DFT results

| formula | case | method | remark | result |
|---|---|---|---|---|
| HCl/hydroxylated β-Ga2O3(010) (HCl coverage 0.7 nm⁻², initial terminal OH 5.8 nm⁻², initial bridging OH 5.8 nm⁻²) | reaction HCl(g) → HCl(surface, split or whole), 1.37 nm² surface cell | HSE06//r2SCAN+rVV10 | not checked against measurements | mean reaction energy (from zero up to this coverage) -1.22 eV |
| single N-for-O substitution in an amorphous oxide with cation composition In:Ga:Zn = 5:1:3 | O site originally coordinated by three In (2.07, 2.23, 2.34 Å) and one Zn (2.15 Å) | r2SCAN | a learned potential made the glass; not checked against measurements, and a related check on crystals missed; the RPA puts such levels lower in energy; one site in one model; may include the glass's own relaxation; in a larger cell the conduction band may take its electrons | transition level below conduction band (+1/-1) 0.30 eV |
| shorted PbTiO3-based FeCAP (P4mm phase, (001) orientation) with Pt(001) electrodes | 25 cation planes thick, ending in PbO, fcc Pt strained to fit the film, abrupt single-domain model | r2SCAN+rVV10 | not checked against measurements | out-of-plane zero-field polarization of the structure in the film's middle 89.8 μC/cm²; electric displacement field in the film's middle 89.4 μC/cm²; out-of-plane strain in the film's middle (relative to the bulk at the same in-plane lattice) -0.2 %; mean out-of-plane polar cation-anion offset in the bulk 0.41 Å |
| an O vacancy holding one H in amorphous Ga-Zn oxide (Ga:Zn = 2:1) | Fermi level at the conduction band minimum, against ½O2 and ½H2 | DD-PBE0 | a learned potential made the glass; not checked against measurements | standard deviation over sites of the formation energy (charge +1) 0.48 eV |